First-principles data

According to RPBE on r2SCAN+rVV10 geometries, one Re atom on unsupported perfect graphene (remark: the same calculation in r2SCAN+rVV10 missed its lab check; a second code binds it more weakly) has a binding energy (at its deepest site, against the free atom, positive if bound) of -0.55 eV and an energy relative to the free atom (at the transition state for passing through) of 5.90 eV.